DFT results

oxygen vacancy near the interface of (0001)-oriented GaN with Al₂SiO₅, 3.0 Å into the amorphous Al2SiO5 from interface 1, the Ga face, (0001), of GaN against Al2SiO5, total charge +1, reaction: H in the O vacancy → the vacancy + H on a nearby anion; HISS (remark: one path at one site in one model; not checked against measurements); Ea,fwd 2.23 eV
Si• dangling bond, back-bonded to C, C and O, near the SiO₂/3C-SiC(001) interface, 0.8 Å into the 3C-SiC from interface 1, total charge 0, reaction: Si• + H2 → Si-H + H; r2SCAN+rVV10 (remark: one path at one site in one model; the reactants have a lower arrangement; the same calculation in HSE06 missed its lab check); Ea,fwd 0.72 eV